First-principles data

tetragonal Zn₂TeS (space group I-42d, No. 122) was studied in r²SCAN, where its volume per atom equals 23.7 A^3/atom.
Within r²SCAN+rVV10, triclinic CaSb₃ (space group P-1, No. 2) is found to have a crystallographic density D_x of 5.65 g/cm3, an energy above the convex hull of competing phases of 15 meV/atom, a cohesive energy per atom of 3.18 eV per atom and a D(E_F) of 0.05 per eV per atom.
tetragonal AuPd₃Hf₂ (space group P4mm, No. 99) (spin polarisation off) was studied in r²SCAN, where its G equals 66.7 GPa and its tensile modulus equals 177 GPa.
zincblende beryllium monosulfide was studied in Boltzmann equation in r²SCAN, where its fraction of the phonon thermal conductivity carried by interband tunneling at 300 K (r2SCAN BTE) equals 0.50 %, its κ_L,max/κ_L,min at 300 K (r2SCAN, BTE) equals 1.00, its smallest principal value of the lattice thermal conductivity tensor at 300 K from the Boltzmann transport equation with r²SCAN equals 149.84 W/m·K, its r2SCAN BTE mode-averaged phonon linewidth normalized by frequency at 300 K equals 0.31 % and its r2SCAN direction-averaged lattice thermal conductivity κ_L at 300 K equals 150.0 W/m·K.
Within r²SCAN+rVV10, Ti5Mo3 (space group Pmm2) is found to have a hyperbolic window width ΔE of 0.00 eV, a CIE 1976 a,b chroma of 3, a CIELAB lightness of 80, an a* (redness/greenness) of 0.00, a b* component in CIE L*a*b* color space of 3 and a lowest principal plasma energy of 3.50 eV.
Within r²SCAN+rVV10, harmonic, rhombohedral Pb₂TeSe (space group R-3m, No. 166) is found to have a lowest r2SCAN phonon frequency at zone-boundary points q = G/2 (negative if imaginary) of 29 cm⁻¹, a maximum Γ-point phonon frequency ω_max (r²SCAN, no non-analytic term correction) of 126 cm⁻¹, a softest optical mode frequency at the Γ point (r2SCAN, negative for an unstable mode) of 37 cm⁻¹, an avg. phonon freq. (DFT, r2SCAN) of 75 cm⁻¹, an E_ZPE (r2SCAN) of 13.9 meV/atom and a band-edge frequency ratio f_upper/f_lower of the first phononic bandgap calculated with r2SCAN (1 if no gap exists) of 1.
ZrTa2N (space group I4/mmm) was studied in r²SCAN, where its spin polarization of the current (negative for minority spin) equals 0.00 %, its ħω_p (minimum over directions) equals 3.73 eV, its plasma frequency maximized over polarization directions equals 4.62 eV, its ρ × λ equals 14.5 10⁻¹⁶ Ω m², its resistivity × electron MFP, best axis equals 13.2 10⁻¹⁶ Ω m² and its ρ_0λ along the worst transport axis equals 18.1 10⁻¹⁶ Ω m².
rhombohedral WCdMg₂O₆ (space group R3, No. 146) was studied in r²SCAN, where its static dielectric constant κ equals 16.3.
Within r²SCAN, La5CS4 (space group C2/m) is found to have a ΔH_f of -2.02 eV per atom.
Within r²SCAN, Ag2HfIn (space group Fm-3m) is found to have a net magnetic moment μ of 0.00 Bohr magnetons per atom.
Within Boltzmann equation in the hybrid HSE06, monoclinic VBa₂Cl₆ (space group P2₁/c, No. 14) is found to have a HSE06 BTE fraction of phonon thermal conductivity arising from intermode tunneling at 300 K of 19.80 % and a mean ratio of phonon linewidth to phonon frequency at 300 K from the Boltzmann equation with HSE06 force constants of 5.12 %.
Within r²SCAN, TiLiSi₂O₆ pyroxene is found to have a G of 62 GPa and a tensile modulus of 159 GPa.